PET-OMat-S (machine-learned potential) run on tetragonal TiMoC in I-4m2, No. 119, -1% isotropic strain within the (001) plane finished: strain energy Es = 3.601 meV atom⁻¹, average in-plane stress (σxx + σyy)/2 (tensile > 0) = -4.401 GPa
PBE+U run on Sr2CrVO6 in Fm-3m finished: enthalpy of formation = -2.83 eV per atom
PBE run on orthorhombic W3GeSi5 in Fmm2, No. 42, at 16 GPa finished: D(E) averaged from about 0.2 eV below to about 0.2 eV above EF = 0.088 states/eV per atom
PBE0@PBE run on Bi5SbSeTe8, free-standing 2D crystal, uniaxial strain of +1.5% parallel to the shortest primitive vector finished: calculated bandgap = 1.68 eV
PET-OMat-S (machine-learned potential) run on hexagonal AlVN2H in P-6m2, No. 187, -1% isotropic strain within the (0001) plane finished: strain energy Es = 2.322 meV atom⁻¹, average in-plane stress (σxx + σyy)/2 (tensile > 0) = -4.262 GPa
WC run on orthorhombic PtAgCuIn in Pmmm, No. 47 finished: D(E) averaged from about 0.2 eV below to about 0.2 eV above EF = 0.396 states/eV per atom, average electron speed at the Fermi level = 7.102 10⁵ m/s
PBE run on Y2V2Rh3Al7 in Cmcm finished: volume per atom = 16.7 Å^3/atom
PBE+D3(BJ) run on tetragonal TiN in I4/mmm, No. 139 finished: theoretical density = 4.634 g/cc, mean nearest-neighbour distance = 2.053 Å, unit cell dimension a = 2.903 Å, c = 10.52 Å, Ti-site bond length averaged over the 4 nearest neighbours = 2.053 Å [measured: TiN (Fm-3m): density = 5.43 g/cm³ (theoretical (fully dense) value)]